Relaxed structures from a DFT study of these cases:
- Fe on Ga's site with added H near the interface of amorphous SiO2 on amorphous InGaZnO4
- Fe on Ga's site near the interface of amorphous SiO2 on amorphous InGaZnO4

They can include metastable forms and reference structures, such as a clean host or a free molecule. Learned potentials proposed many of the starting structures, and made any amorphous part.

A periodic cell (FeGa19HIn20O150Si35Zn20, charge +4), relaxed in r2SCAN:
246
Lattice="11 0 0 0 11 0 0 0 26.3236" pbc="T T T"
Si 9.302 10.091 0.135
O 7.618 9.967 0.249
O 4.715 10.245 0.181
O 6.743 1.887 0.375
O 9.761 0.552 0.54
O 1.575 7.459 0.515
Zn 8.842 2.161 0.591
O 4.681 3.731 0.566
Zn 0.471 5.79 0.577
Ga 6.268 0.167 0.734
O 2.17 2.509 0.755
O 2.039 10.393 0.823
In 5.425 5.777 0.873
O 9.557 6 0.994
O 6.646 7.455 1.15
O 10.022 9.038 1.173
Ga 0.937 8.759 1.849
In 8.63 7.572 1.86
Zn 3.034 3.883 1.956
In 1.849 1.009 2.187
O 9.091 3.227 2.187
O 1.081 4.749 2.217
O 6.035 10.866 2.519
Zn 4.572 9.444 2.589
O 4.312 5.436 2.659
O 2.711 8.487 2.822
Ga 10.719 3.64 2.888
O 10.996 7.501 3.083
O 6.032 2.893 3.215
O 0.709 10.277 3.162
O 3.471 10.977 3.329
O 0.502 2.071 3.429
Zn 7.87 2.505 3.438
O 3.172 2.596 3.472
O 8.181 8.601 3.632
Zn 3.683 7.027 3.698
Ga 5.558 4.568 3.773
Zn 7.408 10.339 3.821
O 7.03 5.675 3.888
Zn 0.845 5.939 3.862
In 5.001 1.262 3.985
Ga 2.235 9.849 4.135
O 8.548 0.879 4.248
O 5.131 8.304 4.211
O 10.365 4.554 4.54
In 10.625 0.63 4.681
Zn 6.84 7.481 4.736
In 9.977 8.186 4.758
O 2.434 6.187 4.961
Ga 2.504 2.232 5.151
In 8.415 5.014 5.348
O 6.195 10.978 5.295
O 1.71 0.593 5.455
O 4.795 4.668 5.464
O 7.307 3.244 5.672
O 2.65 9.052 5.706
O 8.564 7.032 5.846
O 10.478 9.863 5.773
O 4.22 1.927 5.926
Zn 5.026 9.409 5.894
O 0.214 7.019 6.13
O 1.82 3.581 6.317
Zn 10.794 3.649 6.334
Ga 3.147 4.982 6.258
In 7.852 1.24 6.351
O 10.025 1.859 6.382
Ga 1.941 7.539 6.482
Ga 5.657 3.565 6.715
O 6.188 8.035 6.881
In 1.993 10.499 7.269
O 9.386 4.844 7.361
O 3.211 6.463 7.422
Ga 10.068 6.642 7.54
O 4.248 10.192 7.543
Ga 4.498 1.024 7.629
O 6.117 1.933 7.643
Zn 9.991 9.874 7.623
O 8.09 10.545 7.624
O 6.441 4.963 7.829
Ga 7.573 8.778 7.787
O 3.935 3.929 7.868
Zn 5.256 6.64 7.9
O 1.608 8.588 8.164
O 2.729 1.287 8.282
O 9.241 8.123 8.299
Zn 10.284 1.665 8.384
Ga 2.319 3.078 8.382
O 0.287 10.995 8.466
O 8.443 2.34 8.602
Ga 7.936 4.149 8.632
O 0.495 3.232 8.8
O 0.453 6.13 8.803
In 2.359 7.005 9.421
Ga 6.776 1.645 9.451
O 4.513 7.651 9.482
O 5.044 0.745 9.634
Zn 4.787 4.133 9.72
O 6.958 9 9.679
In 4.694 9.683 9.697
Ga 10.877 4.69 9.751
Zn 0.822 9.608 9.929
O 8.968 5.057 9.982
H 6.86 8.073 10.031
O 6.563 3.423 10.136
O 3.064 3.115 10.229
O 2.704 10.107 10.48
O 3.651 5.612 10.585
In 2.992 1.133 10.697
O 6.654 6.527 10.659
O 10.31 10.474 10.866
O 7.473 0.829 10.965
In 8.344 9.966 11.011
O 1.4 8.019 11.098
Fe 8.089 5.855 11.292
Ga 4.864 6.878 11.334
O 0.691 4.942 11.399
O 9.691 2.559 11.534
Zn 2.574 4.321 11.651
O 9.068 7.119 11.775
Ga 10.586 0.986 11.941
O 4.826 8.733 11.901
O 1.346 1.559 12.083
In 7.624 2.637 12.087
O 3.833 0.4 12.484
O 7.918 4.77 12.467
In 0.363 6.876 12.495
In 2.791 9.234 12.621
Zn 10.712 3.784 12.672
O 5.649 2.523 12.879
O 7.646 9.424 12.864
O 4.684 6.279 13.089
O 9.897 0.021 13.449
Si 4.912 1.143 13.422
O 2.962 4.442 13.541
O 2.216 7.144 13.523
Ga 5.766 9.126 13.528
O 10.413 5.441 13.69
Zn 8.552 7.886 13.667
O 10.456 8.396 13.671
O 6.011 0.034 13.827
O 1.365 10.278 13.849
Si 3.318 6.035 13.916
Zn 7.937 0.123 14.085
O 8.26 2.056 14.101
O 10.927 2.562 14.146
In 1.838 1.468 14.18
Si 10.82 9.879 14.195
O 6.624 7.708 14.396
In 4.885 3.772 14.539
O 4.072 9.216 14.492
O 3.993 1.835 14.595
Si 9.55 2.496 15.025
O 6.425 4.983 14.967
Si 9.809 5.415 15.197
O 8.574 6.495 15.233
Si 6.9 6.442 15.398
O 3.64 5.847 15.524
O 9.219 3.976 15.575
O 10.342 9.965 15.746
Si 4.067 9.581 16.101
O 1.709 1.772 16.154
O 10.981 5.826 16.19
O 9.774 1.498 16.262
O 5.4 10.454 16.343
O 7.898 10.796 16.389
O 2.778 10.414 16.581
Si 9.515 10.975 16.713
O 4.395 3.749 16.786
O 6.539 6.878 16.903
Si 3.56 5.181 17.027
O 4.263 8.269 17.002
Si 6.507 0.177 17.226
O 6.202 1.784 17.204
Si 2.368 0.847 17.275
O 2.057 4.907 17.496
Si 0.552 5.526 17.662
Si 4.902 2.543 17.845
Si 5.298 7.348 17.838
O 3.701 1.493 17.966
O 4.397 6.017 18.115
O 9.868 10.706 18.242
O 0.612 6.981 18.343
O 1.314 0.631 18.47
O 10.604 4.514 18.484
O 6.559 10.629 18.738
O 5.92 8.089 19.137
Si 10.866 0.617 19.172
O 5.319 3.233 19.233
O 10.101 2.038 19.257
O 2.646 8.054 19.621
Si 10.366 3.542 19.762
Si 1.196 7.352 19.79
Si 5.954 9.582 19.831
O 4.408 9.909 20.19
O 3.144 3.996 20.408
Si 4.733 3.888 20.598
O 1.363 5.985 20.619
O 0.225 8.374 20.568
O 0.074 10.994 20.632
O 0.69 3.46 20.669
O 9.152 4.096 20.704
O 5.278 5.397 20.83
Si 3.382 8.842 20.835
Si 1.798 4.52 21.108
O 6.755 9.696 21.219
Si 0.642 9.703 21.411
O 2.25 9.667 21.643
O 4.122 7.707 21.748
O 5.069 2.985 21.89
Si 5.042 6.413 22.069
Si 8.871 3.951 22.291
O 6.514 6.931 22.444
O 7.601 3.012 22.562
O 1.95 4.615 22.707
Si 6.824 10.343 22.727
O 6.132 0.804 22.788
Si 6.151 2.401 22.936
O 8.947 8.013 22.865
O 10.956 9.703 22.857
O 10.213 3.406 23.011
O 8.417 10.582 22.997
O 8.583 5.385 23.069
Si 7.891 6.867 23.236
O 4.385 5.545 23.303
Si 9.484 9.45 23.419
Si 2.95 5.024 23.89
O 6.176 9.394 23.852
O 5.757 2.836 24.463
Si 10.624 3.403 24.574
O 2.371 6.313 24.709
O 0.783 2.316 24.839
O 3.011 3.682 24.822
O 7.612 6.925 24.849
O 9.642 9.462 25.021
O 2.842 9.066 25.084
O 3.029 0.899 25.193
O 10.935 4.9 25.186
O 9.191 3.141 25.341
Si 2.287 2.354 25.451
In 8.733 5.251 25.594
In 6.213 8.436 25.625
Si 2.768 7.543 25.688
Si 3.134 10.437 25.93
Si 5.958 3.191 26.027
O 6.896 4.527 26.244
O 4.329 7.258 26.157

A periodic cell (FeGa19HIn20O150Si35Zn20, charge +4), relaxed in r2SCAN:
246
Lattice="11 0 0 0 11 0 0 0 26.3236" pbc="T T T"
Si 9.298 10.085 0.125
O 4.724 10.245 0.144
O 7.615 9.968 0.231
O 6.748 1.889 0.369
O 9.763 0.545 0.533
O 1.575 7.461 0.501
Zn 8.848 2.154 0.574
O 4.686 3.727 0.561
Zn 0.468 5.795 0.572
Ga 6.267 0.168 0.717
O 2.179 2.503 0.745
O 2.048 10.388 0.803
In 5.424 5.777 0.86
O 9.55 6 0.986
O 6.639 7.459 1.139
O 10.011 9.03 1.166
Ga 0.941 8.752 1.839
Zn 3.035 3.882 1.947
In 8.616 7.567 1.859
In 1.849 0.999 2.167
O 9.093 3.229 2.165
O 1.085 4.745 2.198
O 6.031 10.865 2.5
O 4.315 5.436 2.647
Zn 4.578 9.441 2.592
O 2.719 8.489 2.813
Ga 10.727 3.63 2.865
O 0 7.494 3.06
O 0.712 10.269 3.142
O 6.036 2.899 3.202
O 3.472 10.978 3.312
O 0.496 2.054 3.397
Zn 7.868 2.479 3.391
O 3.173 2.598 3.463
O 8.18 8.598 3.639
Zn 3.694 7.029 3.686
Ga 5.56 4.574 3.766
Zn 7.392 10.329 3.814
O 7.024 5.691 3.88
Zn 0.841 5.933 3.853
In 4.994 1.272 3.969
Ga 2.235 9.856 4.127
O 8.546 0.868 4.224
O 5.149 8.299 4.203
O 10.382 4.535 4.516
In 10.627 0.629 4.67
In 9.99 8.197 4.735
Zn 6.856 7.483 4.794
O 2.437 6.19 4.938
Ga 2.513 2.235 5.145
In 8.429 4.982 5.294
O 6.172 10.981 5.265
O 1.72 0.595 5.439
O 4.792 4.673 5.454
O 7.291 3.246 5.667
O 2.678 9.055 5.691
O 8.607 6.991 5.811
O 10.565 9.849 5.753
O 4.226 1.938 5.923
Zn 5.018 9.41 5.889
O 0.216 7.012 6.094
Ga 3.144 4.991 6.243
In 7.839 1.249 6.325
O 1.825 3.587 6.296
Zn 10.801 3.646 6.336
O 10.022 1.857 6.362
Ga 1.935 7.546 6.452
Ga 5.637 3.566 6.713
O 6.221 8.039 6.835
O 9.381 4.83 7.316
In 1.989 10.496 7.26
O 3.214 6.48 7.393
Ga 10.019 6.655 7.48
O 4.261 10.191 7.541
O 8.13 10.551 7.517
Ga 4.494 1.024 7.63
O 6.117 1.933 7.632
Zn 9.987 9.849 7.583
O 6.426 4.976 7.819
O 3.926 3.937 7.869
Zn 5.26 6.665 7.859
Ga 7.509 8.834 7.896
O 1.588 8.591 8.132
O 2.711 1.288 8.254
O 9.217 8.13 8.27
Zn 10.257 1.646 8.367
Ga 2.309 3.079 8.361
O 0.269 10.987 8.465
O 8.433 2.348 8.597
Ga 7.926 4.148 8.574
O 0.476 3.23 8.739
O 0.441 6.137 8.74
Ga 6.753 1.659 9.449
In 2.332 7.009 9.378
O 4.521 7.616 9.474
O 5.005 0.792 9.622
O 6.866 9.103 9.623
Zn 4.744 4.122 9.745
Ga 10.87 4.695 9.676
In 4.793 9.68 9.704
O 8.953 5.109 9.875
Zn 0.802 9.604 9.92
O 6.54 3.435 10.134
O 3.011 3.115 10.222
O 2.715 10.081 10.441
O 3.564 5.615 10.585
In 2.978 1.115 10.652
In 8.251 9.896 10.909
O 10.252 10.389 10.866
O 7.45 0.826 10.955
O 1.392 8.012 11.079
Fe 8.284 5.792 11.342
Ga 4.73 6.952 11.283
O 0.593 4.932 11.369
O 9.674 2.481 11.476
O 6.518 6.114 11.461
Zn 2.478 4.316 11.639
O 9.081 7.169 11.755
Ga 10.562 0.918 11.898
O 4.801 8.776 11.883
O 1.323 1.491 12.042
In 7.59 2.615 12.071
H 6.302 5.823 12.381
O 3.816 0.415 12.459
O 8.358 4.609 12.477
In 0.361 6.896 12.494
Zn 10.526 3.813 12.63
In 2.779 9.28 12.602
O 7.631 9.447 12.844
O 5.615 2.551 12.868
O 4.592 6.377 13.075
Si 4.887 1.16 13.401
O 9.906 0.03 13.461
O 2.929 4.469 13.521
Ga 5.755 9.153 13.503
O 2.164 7.186 13.56
O 10.522 5.451 13.738
Zn 8.544 7.961 13.694
O 10.446 8.402 13.688
O 5.996 0.061 13.805
Si 3.256 6.061 13.921
O 1.363 10.278 13.861
Zn 7.934 0.129 14.024
In 1.795 1.482 14.133
O 8.238 2.059 14.09
O 10.892 2.594 14.095
Si 10.82 9.885 14.208
O 6.61 7.742 14.393
In 4.821 3.77 14.548
O 4.065 9.246 14.47
O 3.957 1.837 14.576
O 6.388 5.022 14.77
Si 9.533 2.503 15.002
Si 9.814 5.426 15.195
O 8.552 6.483 15.168
Si 6.877 6.435 15.339
O 3.612 5.845 15.52
O 9.209 3.986 15.554
O 10.34 9.971 15.758
O 1.688 1.77 16.113
Si 4.063 9.598 16.08
O 9.774 1.511 16.242
O 10.92 5.871 16.241
O 5.389 10.477 16.328
O 7.891 10.811 16.38
O 2.771 10.414 16.579
Si 9.505 10.992 16.705
O 4.393 3.773 16.78
O 6.501 6.786 16.862
Si 3.53 5.193 17.029
O 4.281 8.272 16.957
Si 6.502 0.193 17.209
Si 2.349 0.857 17.244
O 6.191 1.8 17.191
O 2.026 4.904 17.486
Si 0.528 5.537 17.685
Si 4.89 2.552 17.835
Si 5.292 7.339 17.805
O 3.677 1.516 17.934
O 4.355 6.038 18.116
O 9.851 10.724 18.237
O 1.296 0.655 18.442
O 0.614 6.987 18.369
O 10.587 4.521 18.503
O 6.554 10.644 18.721
O 5.939 8.093 19.084
Si 10.858 0.625 19.164
O 5.309 3.236 19.224
O 10.087 2.042 19.267
O 2.652 8.054 19.631
Si 10.353 3.543 19.775
Si 1.206 7.352 19.812
Si 5.964 9.578 19.802
O 4.42 9.9 20.174
O 3.136 3.982 20.404
Si 4.726 3.886 20.593
O 1.375 5.984 20.637
O 0.237 8.374 20.591
O 0.088 10.995 20.617
O 0.681 3.46 20.675
O 9.139 4.1 20.713
O 5.264 5.398 20.82
Si 3.393 8.847 20.837
Si 1.797 4.511 21.112
O 6.768 9.685 21.191
Si 0.656 9.714 21.413
O 2.265 9.681 21.643
O 4.135 7.714 21.751
O 5.072 2.984 21.882
Si 5.046 6.413 22.064
Si 8.868 3.95 22.3
O 6.527 6.918 22.426
O 7.599 3.01 22.574
O 1.956 4.597 22.71
Si 6.829 10.334 22.701
O 6.135 0.795 22.761
Si 6.149 2.39 22.928
O 8.959 8.011 22.856
O 10.964 9.721 22.856
O 10.215 3.405 23.007
O 8.421 10.578 22.977
O 8.588 5.384 23.082
Si 7.897 6.871 23.231
O 4.39 5.544 23.299
Si 9.491 9.452 23.408
O 6.183 9.381 23.823
Si 2.956 5.022 23.887
O 5.747 2.813 24.457
Si 10.63 3.407 24.57
O 2.371 6.313 24.695
O 0.788 2.32 24.832
O 3.021 3.683 24.823
O 7.612 6.936 24.842
O 9.643 9.462 25.01
O 2.843 9.063 25.063
O 3.03 0.898 25.173
O 10.937 4.905 25.18
O 9.196 3.143 25.334
Si 2.293 2.353 25.442
In 8.732 5.255 25.583
In 6.207 8.442 25.609
Si 2.768 7.543 25.673
Si 3.138 10.435 25.907
Si 5.958 3.187 26.017
O 4.327 7.257 26.142
O 6.89 4.529 26.216

A periodic cell (FeGa19HIn20O150Si35Zn20, net moment 4 μB), relaxed in r2SCAN:
246
Lattice="11 0 0 0 11 0 0 0 26.3236" pbc="T T T"
O 4.784 10.29 0.038
Si 9.333 10.069 0.131
O 7.644 9.966 0.223
O 9.798 0.544 0.43
O 6.752 1.886 0.365
O 4.675 3.738 0.534
O 1.571 7.48 0.51
Zn 8.869 2.142 0.586
Zn 0.477 5.785 0.596
Ga 6.293 0.163 0.726
O 2.187 2.517 0.721
O 2.137 10.445 0.797
In 5.425 5.78 0.907
O 9.569 6.018 0.989
O 6.666 7.446 1.145
O 10.024 9.032 1.196
In 8.648 7.557 1.901
Ga 0.928 8.706 1.911
Zn 3.003 3.888 1.975
In 1.894 1.004 2.183
O 9.066 3.228 2.166
O 1.076 4.732 2.206
O 6.041 10.807 2.488
O 4.302 5.406 2.657
Zn 4.605 9.393 2.695
O 2.712 8.46 2.834
Ga 10.704 3.608 2.864
O 6.012 2.857 3.147
O 10.976 7.455 3.085
O 0.737 10.251 3.122
O 0.468 2.017 3.347
O 3.501 10.942 3.33
O 3.143 2.549 3.438
Zn 7.868 2.497 3.455
O 8.178 8.578 3.647
Zn 3.674 6.998 3.735
Ga 5.565 4.524 3.764
Zn 7.413 10.312 3.836
O 7.021 5.646 3.868
Zn 0.8 5.893 3.936
In 5.024 1.231 3.99
O 8.562 0.845 4.217
O 5.146 8.235 4.239
Ga 2.235 9.858 4.159
O 10.375 4.502 4.51
In 10.631 0.616 4.672
Zn 6.854 7.439 4.828
In 9.971 8.172 4.776
O 2.438 6.128 4.949
Ga 2.529 2.199 5.154
In 8.422 4.963 5.325
O 6.182 10.933 5.264
O 1.732 0.55 5.408
O 4.78 4.59 5.435
O 7.303 3.182 5.569
O 2.678 9.009 5.691
O 10.6 9.827 5.74
O 8.586 6.973 5.804
O 4.231 1.883 5.897
Zn 5.056 9.364 5.941
O 0.225 6.972 6.082
In 7.881 1.224 6.349
O 1.823 3.551 6.269
Ga 3.159 4.95 6.275
O 10.05 1.823 6.361
Zn 10.806 3.618 6.387
Ga 1.944 7.509 6.488
Ga 5.677 3.529 6.702
O 6.225 7.995 6.905
O 9.4 4.803 7.271
In 2.005 10.454 7.272
O 3.231 6.439 7.403
Ga 10.06 6.603 7.511
O 8.161 10.483 7.463
Ga 4.503 0.981 7.64
O 6.126 1.889 7.59
Zn 10.021 9.803 7.589
O 4.264 10.151 7.558
O 6.484 4.938 7.729
O 3.912 3.873 7.845
Ga 7.524 8.797 7.943
Zn 5.297 6.638 7.993
O 1.58 8.552 8.114
O 2.721 1.25 8.194
O 9.244 8.091 8.259
Zn 10.264 1.605 8.414
Ga 2.282 3.008 8.368
O 8.426 2.304 8.539
O 0.285 10.952 8.457
Ga 7.95 4.144 8.641
O 0.467 3.211 8.727
O 0.476 6.067 8.709
Ga 6.785 1.587 9.433
In 2.311 7 9.412
O 4.431 7.629 9.511
O 5.037 0.77 9.601
Zn 4.666 4.045 9.697
Ga 10.795 4.672 9.692
O 6.911 9.135 9.662
In 4.826 9.648 9.757
O 8.991 4.935 9.941
O 6.491 3.395 10.044
Zn 0.869 9.667 9.988
O 2.988 3.046 10.204
O 2.792 10.104 10.491
O 3.519 5.551 10.566
H 6.387 5.097 10.656
O 6.406 6.076 10.686
In 3.096 1.103 10.834
O 7.589 0.771 10.889
In 8.431 9.741 10.968
O 10.38 10.485 10.953
O 1.427 8.05 11.072
Ga 4.788 6.77 11.306
O 0.554 5.027 11.35
O 9.864 2.501 11.538
Fe 8.29 5.969 11.521
Zn 2.36 4.284 11.562
O 9.203 7.599 11.675
In 7.804 2.581 11.945
Ga 10.745 0.951 12.048
O 4.832 8.53 12.029
O 1.485 1.601 12.218
O 4.149 0.309 12.423
In 0.253 7.023 12.437
O 7.684 4.555 12.628
Zn 10.587 3.916 12.665
In 2.833 9.171 12.653
O 5.768 2.488 12.824
O 7.612 9.59 12.886
O 4.576 5.762 13.07
O 2.257 6.998 13.393
Si 4.966 1.193 13.512
O 2.428 4.293 13.502
O 10.006 0.063 13.562
Zn 8.602 8.034 13.576
Ga 5.814 9.221 13.567
O 10.199 5.593 13.652
In 5.983 4.319 13.794
O 1.45 10.167 13.818
Si 3.128 5.733 13.908
O 10.483 8.402 13.905
Zn 7.992 0.203 13.996
O 6.045 0.112 14.075
O 8.288 2.114 14.107
O 10.902 2.764 14.207
In 1.982 2.204 14.264
O 6.723 7.693 14.308
Si 10.941 9.908 14.289
O 4.138 9.205 14.542
O 3.994 1.877 14.574
Si 9.526 2.596 15.061
Si 9.787 5.507 15.224
O 6.373 5.258 15.499
O 3.468 5.723 15.491
O 8.668 6.661 15.515
O 9.135 4.079 15.598
Si 7.017 6.711 15.587
O 10.504 10.097 15.857
O 0.109 5.724 16.115
Si 4.035 9.627 16.122
O 9.736 1.601 16.314
O 1.717 1.967 16.261
O 5.417 10.364 16.5
O 2.769 10.531 16.517
O 7.949 10.776 16.471
Si 9.554 0.054 16.741
O 4.405 3.694 16.89
Si 3.636 5.108 16.985
O 6.571 7.424 16.957
O 4.06 8.319 17.072
Si 6.553 0.149 17.277
Si 2.394 0.942 17.264
O 6.253 1.746 17.266
O 2.145 4.936 17.611
Si 0.639 5.53 17.62
Si 5.213 7.486 17.842
Si 4.939 2.52 17.862
O 3.75 1.449 18.027
O 4.529 6.027 17.987
O 0.645 7.015 18.273
O 9.878 10.784 18.288
O 1.353 0.656 18.481
O 10.637 4.579 18.476
O 6.602 10.632 18.816
Si 10.914 0.665 19.181
O 5.744 8.138 19.24
O 10.159 2.093 19.284
O 5.378 3.161 19.294
O 2.668 8.147 19.595
Si 10.399 3.607 19.746
Si 1.232 7.407 19.712
Si 5.931 9.629 19.893
O 4.409 10.01 20.328
O 3.173 3.99 20.426
O 0.235 8.408 20.501
Si 4.764 3.863 20.604
O 1.445 6.052 20.556
O 0.111 0.037 20.65
O 0.707 3.548 20.674
O 9.169 4.137 20.686
O 5.29 5.384 20.831
Si 3.388 8.877 20.855
Si 1.84 4.589 21.082
O 6.777 9.702 21.26
Si 0.635 9.71 21.395
O 4.101 7.697 21.737
O 2.231 9.648 21.683
O 5.075 2.989 21.929
Si 5.043 6.418 22.052
Si 8.884 3.959 22.271
O 6.514 6.946 22.414
O 7.625 2.993 22.515
O 1.961 4.718 22.68
O 6.152 0.806 22.835
O 10.936 9.675 22.832
Si 6.833 10.337 22.767
Si 6.179 2.407 22.95
O 8.936 7.998 22.854
O 10.225 3.431 22.997
O 8.561 5.383 23.037
O 8.424 10.573 23.058
Si 7.875 6.858 23.233
O 4.404 5.565 23.305
Si 9.483 9.419 23.44
Si 2.957 5.064 23.886
O 6.175 9.363 23.853
O 5.811 2.876 24.465
Si 10.617 3.43 24.574
O 2.395 6.349 24.711
O 0.783 2.34 24.812
O 3.007 3.7 24.776
O 7.593 6.903 24.838
O 9.672 9.374 25.032
O 3.039 0.929 25.119
O 2.858 9.085 25.067
O 10.947 4.917 25.18
O 9.178 3.151 25.312
Si 2.289 2.372 25.425
In 8.74 5.249 25.625
Si 2.775 7.575 25.704
In 6.216 8.447 25.652
Si 3.183 10.476 25.884
Si 5.976 3.202 26.045
O 4.328 7.278 26.186
O 6.906 4.536 26.28

A periodic cell (FeGa19HIn20O150Si35Zn20, charge +3, net moment 3 μB), relaxed in r2SCAN:
246
Lattice="11 0 0 0 11 0 0 0 26.3236" pbc="T T T"
Si 9.315 10.096 0.101
O 4.721 10.271 0.132
O 7.627 9.979 0.178
O 6.737 1.9 0.43
O 9.759 0.556 0.535
O 1.55 7.465 0.512
Zn 8.846 2.167 0.603
O 4.657 3.752 0.585
Zn 0.449 5.787 0.572
Ga 6.276 0.161 0.719
O 2.147 2.512 0.727
O 2.053 10.4 0.812
In 5.408 5.805 0.902
O 9.537 6.014 0.984
O 6.623 7.493 1.157
O 10.004 9.036 1.154
Zn 3.023 3.88 1.944
In 8.616 7.58 1.865
Ga 0.927 8.745 1.856
In 1.866 1.007 2.172
O 9.088 3.234 2.196
O 1.073 4.749 2.208
O 6.048 10.823 2.498
Zn 4.594 9.407 2.617
O 4.312 5.433 2.678
O 2.713 8.469 2.821
Ga 10.723 3.632 2.892
O 10.98 7.492 3.075
O 0.71 10.255 3.148
O 6.027 2.879 3.203
O 3.487 10.951 3.314
O 0.493 2.048 3.394
Zn 7.865 2.496 3.439
O 3.16 2.563 3.432
Zn 3.68 7.017 3.723
O 8.176 8.574 3.655
Ga 5.562 4.553 3.778
Zn 7.413 10.315 3.822
O 7.031 5.661 3.912
Zn 0.833 5.935 3.871
In 5.013 1.236 3.973
Ga 2.241 9.842 4.127
O 8.545 0.864 4.232
O 5.139 8.276 4.23
O 10.38 4.537 4.547
In 10.623 0.616 4.66
Zn 6.852 7.453 4.806
In 9.983 8.19 4.763
O 2.428 6.165 4.959
Ga 2.508 2.204 5.122
O 6.202 10.953 5.279
O 1.707 0.562 5.412
In 8.424 4.972 5.356
O 4.787 4.623 5.458
O 7.298 3.213 5.66
O 2.634 9.036 5.702
O 10.449 9.871 5.787
O 4.208 1.872 5.891
O 8.616 6.981 5.855
Zn 5.054 9.383 5.905
O 0.223 7.041 6.124
Ga 3.142 4.95 6.25
In 7.867 1.222 6.349
O 1.832 3.549 6.274
O 10.043 1.844 6.351
Zn 10.814 3.639 6.367
Ga 1.946 7.525 6.497
Ga 5.662 3.552 6.73
O 6.207 7.998 6.883
In 1.965 10.482 7.243
O 9.388 4.822 7.374
O 3.2 6.428 7.414
Ga 10.015 6.658 7.494
O 4.271 10.141 7.549
Ga 4.484 0.972 7.601
O 6.092 1.879 7.615
Zn 9.948 9.869 7.647
O 8.049 10.545 7.65
O 3.938 3.887 7.85
O 6.454 4.967 7.803
Zn 5.236 6.633 7.921
Ga 7.496 8.785 7.927
O 2.733 1.227 8.235
O 1.644 8.6 8.195
O 9.212 8.128 8.306
Zn 10.29 1.643 8.366
Ga 2.332 3.006 8.37
O 8.45 2.3 8.514
O 0.282 10.978 8.468
Ga 7.93 4.117 8.649
O 0.505 3.233 8.713
O 0.432 6.139 8.745
Ga 6.801 1.522 9.377
In 2.332 6.958 9.415
O 4.436 7.583 9.515
Ga 10.819 4.683 9.649
O 5.044 0.696 9.678
Zn 4.786 4.043 9.716
O 6.862 8.912 9.715
In 4.738 9.605 9.692
O 6.589 3.356 9.995
O 8.978 4.929 10.044
Zn 0.91 9.607 9.959
O 3.083 3.037 10.183
H 6.714 7.537 10.393
O 3.603 5.521 10.58
O 2.824 10.096 10.685
O 7.616 0.725 10.831
In 3.103 1.108 10.848
O 6.558 6.641 10.885
In 8.349 9.762 10.926
O 10.323 10.339 10.855
O 1.434 7.988 11.104
O 0.607 4.958 11.307
O 9.765 2.516 11.439
Fe 8.139 5.843 11.428
Ga 4.74 6.735 11.44
Zn 2.437 4.237 11.534
O 9.102 7.269 11.637
Ga 10.585 0.897 11.84
O 1.276 1.612 11.932
In 7.746 2.591 11.853
O 4.722 8.52 12.062
In 0.297 6.858 12.425
O 5.735 2.507 12.467
O 7.508 4.64 12.521
Zn 10.709 3.783 12.602
In 2.712 9.024 12.735
O 7.611 9.437 12.85
O 3.61 0.981 12.938
O 4.576 5.683 13.109
O 9.894 0.038 13.4
O 2.236 6.868 13.424
Si 5.062 1.423 13.524
O 2.454 4.147 13.46
Ga 5.756 9.146 13.549
O 10.219 5.468 13.596
Zn 8.568 7.929 13.63
O 5.953 0.078 13.66
O 10.467 8.39 13.662
O 1.363 10.249 13.758
Zn 7.909 0.154 13.921
Si 3.116 5.592 13.934
In 1.922 1.905 13.959
O 8.214 2.096 14.015
In 5.835 4.118 13.977
O 10.888 2.635 14.134
Si 10.836 9.9 14.141
O 6.638 7.69 14.376
O 4.069 9.201 14.518
O 4.904 2.412 14.781
Si 9.488 2.535 14.967
Si 9.79 5.438 15.171
O 8.674 6.639 15.355
O 9.118 4.017 15.509
O 6.442 5.206 15.507
O 3.467 5.592 15.503
Si 7.014 6.673 15.604
O 10.35 10.004 15.693
O 2.191 1.973 15.935
O 0.07 5.682 16.098
Si 4.057 9.649 16.101
O 9.74 1.531 16.198
O 5.378 10.565 16.266
O 7.888 10.777 16.377
O 2.741 10.472 16.527
Si 9.499 10.998 16.648
Si 3.594 5.072 17.049
O 6.656 7.322 17.025
O 4.417 3.701 17.065
O 4.246 8.403 17.088
Si 6.512 0.159 17.232
Si 2.481 0.961 17.153
O 6.304 1.756 17.383
O 2.085 4.904 17.617
Si 0.58 5.501 17.625
Si 5.279 7.449 17.889
O 3.781 1.39 18.027
Si 4.968 2.497 17.971
O 4.461 6.067 17.99
O 1.212 0.954 18.141
O 9.886 10.761 18.179
O 0.585 6.99 18.257
O 10.57 4.546 18.459
O 6.514 10.484 18.695
Si 10.891 0.724 19.034
O 10.048 2.082 19.269
O 5.779 8.043 19.313
O 5.362 3.065 19.434
O 2.615 8.084 19.586
Si 1.159 7.379 19.709
Si 10.329 3.591 19.75
Si 5.893 9.575 19.885
O 4.359 9.942 20.271
O 0.306 0.049 20.424
O 3.127 4.026 20.4
O 0.173 8.414 20.464
O 1.324 6.027 20.568
O 0.656 3.513 20.657
Si 4.702 3.852 20.673
O 9.114 4.14 20.698
Si 3.344 8.82 20.841
O 5.282 5.356 20.866
Si 1.777 4.571 21.076
O 6.729 9.757 21.246
Si 0.624 9.735 21.302
O 4.07 7.665 21.736
O 2.196 9.589 21.679
O 4.934 3.021 22.04
Si 5.029 6.407 22.07
Si 8.817 3.976 22.279
O 6.494 6.964 22.433
O 7.522 3.06 22.536
O 1.938 4.684 22.676
O 10.831 9.844 22.685
O 6.067 0.837 22.836
Si 6.747 10.371 22.765
O 8.918 8.051 22.872
Si 6.096 2.432 22.988
O 10.149 3.408 23.002
O 8.556 5.412 23.066
O 8.326 10.618 23.086
Si 7.865 6.896 23.234
O 4.383 5.569 23.333
Si 9.446 9.506 23.394
O 6.072 9.395 23.846
Si 2.936 5.041 23.88
O 5.774 2.858 24.529
Si 10.582 3.41 24.562
O 2.352 6.315 24.72
O 0.749 2.328 24.813
O 2.984 3.683 24.791
O 7.583 6.942 24.848
O 9.728 9.507 24.983
O 2.828 9.068 25.077
O 2.998 0.904 25.16
O 10.9 4.907 25.171
O 9.155 3.146 25.34
Si 2.257 2.359 25.425
In 8.706 5.263 25.592
In 6.173 8.45 25.62
Si 2.747 7.549 25.691
Si 3.131 10.448 25.908
Si 5.955 3.208 26.09
O 4.304 7.269 26.173
O 6.891 4.545 26.313
